Calculated properties

At the DFT (PBEsol) level, GaAl5P6 (space group Pmm2) (remark: without LO-TO splitting) shows a highest Γ-point phonon frequency of 454 cm^-1.